{"compound": "Janus SnSSe", "space_group": "P3m1", "system": "-2.4% biaxial strain in the (0001) plane", "method": "PBE+D3(BJ)", "volume per atom [Å³/atom]": 23.4}
{"compound": "tetragonal N2 Sc1 Y1", "space_group": "P4/mmm, no. 123", "method": "RPBE", "volume per atom [Å³/atom]": 13.5}
{"compound": "Zr3TiO6Te2", "space_group": "Pm", "system": "-0.8% biaxial strain in the (010) plane", "method": "PBE", "volume per atom [Å³/atom]": 17.0}
{"compound": "rhombohedral As2 Ga1 In1", "space_group": "R-3m, no. 166", "system": "-1.6% biaxial strain parallel to (0001)", "method": "PBE+D4", "volume per atom [Å³/atom]": 20.7}